Calculated properties

[MACE-MPA-0 (machine-learned potential)] tetragonal Zr₂MnRh (P4/mmm), P4/mmm ordering, 67% unlike pairs: energy relative to the P4/mmm order with 33% unlike pairs = 41.63 meV/atom